When Cs2TiBr5I (space group I4mm) (+0.5% biaxial strain in the (110) plane) is calculated with GGA-PBEsol (remark: doubtful), the mean high-frequency relative permittivity is 4.427 and the isotropically averaged refractive index n(λ → ∞) is 2.104. When Nb2V2CN3 (space group Pm) is calculated with HSE06 hybrid DFT (remark: doubtful: it includes the strain energy of another functional's geometry), the formation energy is -0.92 eV/atom.